r2SCAN+rVV10 run on tetragonal AuI(001) with a hexagonal WN(10-10) overlayer (remark: this method failed a lab check: work of separation) finished: ideal work of separation = 0.321 J/m^2